Computed values

* Cu3Al (Pmmn, #59), Al on the Cu site, the 2b Cu site, with the a axis shorter than b: PBEsol + defect scattering theory (remark: not checked against measurements) Tr(Δρ0)/(3c) (c → 0) 2.39 μΩ cm per at.%